Simulation summary

The C_N defect in Ga2 Mg1 N4 Si1 (I-42m) was studied in r2SCAN with HSE06 band edges, where its E_ZPL (electron capture, initial charge 0) equals 2.13 eV, its relaxation energy for electron capture in charge state 0 equals 0.63 eV, its ⟨ħω⟩ (e⁻ capture, initial q = 0) equals 74 meV, its lower-bound estimate of the Huang–Rhys parameter S for electron trapping in charge state 0 equals 8.6, its classical nonradiative multiphonon (NMP) barrier for electron capture in charge state 0 equals 0.88 eV and its E_em (radiative e⁻ capture, initial charge 0) equals 1.50 eV.
Within HSE06 hybrid DFT, a (011)-oriented surface of Au2 Cu1 F8 (P2₁/c) (terminated by F over F, Au and F, from the bulk band edges) is found to have an E_vac − E_VBM of 10.16 eV.
F5 H1 Pu1 (C2/c) was studied in r2SCAN+rVV10, where its V/N equals 13.8 A^3/atom.
A (001)-oriented surface of Cu3 O12 Ta2 Ti2 (C2/m) (terminated by 2 O over Cu₂Ti₂O₂, from the bulk band edges) was studied in r2SCAN meta-GGA, where its E_vac − E_VBM equals 6.57 eV.
A random solid solution of Cu₂Cd₀.₇₅Zn₀.₂₅GeS₄ (Pmn2₁) was studied in HSE06 hybrid DFT, where its calculated band gap equals 1.70 eV.
Within r2SCAN meta-GGA, the (110) surface of Sr2SnO4 (P42/ncm) (ending in Sr2SnO4 over O, from the bulk band edges) is found to have an electron affinity χ of 1.35 eV.
H hopping between interstitial positions in As1 B1 (F-43m) (zinc-blende, q=-1) was studied in HSE06 hybrid DFT, where its energy barrier for three-dimensional migration equals 1.09 eV.
Within r2SCAN meta-GGA, C hopping between interstitial positions in F3 Y1 (Pnma) (orthorhombic, q=+4) is found to have a migration barrier E_m in the [0 1 0] direction of 1.97 eV and an E_m (3D, upper bound) of 2.41 eV.
Within HSE06 hybrid DFT, Lu on Hf's site next to interstitial Cu in monoclinic HfO2 (P21/c) (remark: shallow levels aren't counted) is found to have an upper limit of the stable charge-state range of 2 e and a lowest stable charge state of -2 e.
The (C_N + V_B) complex in h-BN was studied in PBE0 (remark: C_N–v_B can rearrange into a lower defect), where its charge-state transition level (-/2-) referenced to the VBM equals 3.91 eV.
A (001)-oriented surface of B3 Mo3 Ni1 (Cmcm) (terminated by a half layer of Ni over MoB) was studied in r2SCAN meta-GGA, where its outward relaxation of surface Ni atoms relative to the slab center equals -0.12 Å.
P on Si's site in beta-Si3N4 (P63/m) was studied in HSE06 hybrid DFT (remark: some electrons of P_Si(-3) may be the host's own), where its charge-state transition level (-/3-) referenced to the VBM equals 4.99 eV and its charge-state transition level (-/3-) under the CBM equals 0.79 eV.
Within r2SCAN+rVV10 with HSE06 band edges, interstitial Cs in CsNaTe (P4/nmm) (in the growth that favours it most) is found to have a formation energy E_f of the defect with charge +1 for a Fermi level at the top of the valence band of -1.11 eV and a formation energy E_f of the defect with charge 0 for a Fermi level at the top of the valence band of 1.73 eV.
Within r2SCAN+rVV10 with HSE06 band edges, the Se_S defect in Pt1 S2 (R-3m) (growth conditions most conducive to defect formation) is found to have a formation energy E_f of the defect with charge 0 for a Fermi level at the top of the valence band of 0.14 eV.
H1 I1 Te1 Th1 (R3m) was studied in r2SCAN+rVV10, where its nearest-neighbour bond length d(Th–H) equals 2.41 Å, its nearest-neighbour bond length d(Th–Te) equals 3.11 Å and its nearest-neighbour bond length d(H–I) equals 3.19 Å.
Within r2SCAN with HSE06 band edges, Ge on Zn's site in Zn2Ge2AsP3 (C2) is found to have a photoluminescence linewidth at 300 K for recombination of a valence-band hole with the defect in charge state +1 of 0.29 eV.